Calculated properties

| Crystal | Case | Functional | Remark | In 1s binding energy shift without final-state effects, relative to the In average in the defect-free film [eV] | Initial-state contribution to the In 1s binding energy shift, referenced to the same atom with no defect present [eV] |
|---|---|---|---|---|---|
| amorphous In-Ga-O with In:Ga = 1:1 | In atom (bonded to 5 O; 2.54 Å from the defect) at interstitial H (charge -1; as a hydroxyl; nearest metals Ga at 2.3 Å, Ga at 2.5 Å, In at 2.5 Å, In at 3.2 Å and In at 3.2 Å) | r2SCAN | not checked against measurements; a learned potential made the glass; metals trap two of the electrons, and in HSE06 such forms are almost never as stable as charge +1; includes a lasting rearrangement of the glass; without the cell's charged background, about 0.2 eV higher per unit of positive charge; with the core hole its sign may differ | -0.39 | -0.08 |
| amorphous In-Ga-O with In:Ga = 1:2 | In atom (bonded to 6 O; 3.25 Å from the defect) at an O vacancy holding one H (charge -1; as H on metal; the missing O was bonded to 1 In and 3 Ga; nearest metals Ga at 1.7 Å, Ga at 1.9 Å, Ga at 2.2 Å, In at 2.5 Å and Ga at 3.4 Å) | r2SCAN | not checked against measurements; a learned potential made the glass; it may ionize in a larger cell; metals trap two of the electrons, and in HSE06 such forms are almost never as stable as charge +1; without the cell's charged background, about 0.2 eV higher per unit of positive charge; with the core hole its sign may differ | -0.08 | 0.14 |